When an O atom (bonded to 1 In and 2 Ga; 3.31 Å from the defect) at interstitial H (charge +1; as a hydroxyl; nearest metals Ga at 2.6 Å, In at 2.8 Å, Ga at 2.9 Å, Zn at 3.0 Å and Zn at 3.4 Å) in underdense amorphous InGaZnO4 of density 4.75 g/cm³ is calculated with HSE06 on r2SCAN geometries (remark: such values missed their lab check; a learned potential made the glass), the ¹⁷O QCC (C_Q) is 4.27 MHz.